Simulation summary

triclinic V3WTa2C6 [#2] was studied in DFT-PBEsol, where its unit-cell parameter a equals 3.034 angstrom, its unit-cell edge length b equals 5.208 angstrom and its c equals 7.989 angstrom.
Within DFT-PBEsol, tetragonal HgKCsTe [#93] is found to have an enthalpy of formation of -0.7 eV per atom.
Within DFT (r2SCAN), orthorhombic TiHf2N [#71] is found to have a volume of 16 Å3/atom.
Within r²SCAN+D3(BJ), rhombohedral NbZrHf2N4(11-20) surface [#166] (7.9 Å film) is found to have a surface energy γ of 3.2 J m-2.